r²SCAN gives hexagonal YNi₄B (P6/mmm) (ε_biax = +0.5% in the (0001) plane) a density of states N(E) averaged over approximately EF ± 0.4 eV of 0.565 states/eV per atom, a strain energy of 0.551 meV atom⁻¹ and a ⟨σ∥⟩ (tension positive) of 1.610 GPa.
BEEF-vdW gives Fe3Si4 (C2/m) (spins ferromagnetic) a density of states N(E) averaged over approximately EF ± 0.4 eV of 0.727 states/eV per atom, a spin polarization near the Fermi level of -14.71 % and a highest spin magnetic moment among all atomic sites of 1.349 μB.